Simulation summary

CCSD(T)//PBE0-D3(BJ) gives the gas-phase reaction TeHF → TeH + F (remark: spin-orbit coupling is treated only roughly) a bond dissociation enthalpy at 298 K of 325.9 kJ/mol.